Simulation summary

| formula | symmetry | functional | mean distance from the Si site to its 10 nearest neighbours [Å] |
|---|---|---|---|
| MgAgInSi | Cm, no. 8 | PBEsol | 2.902 |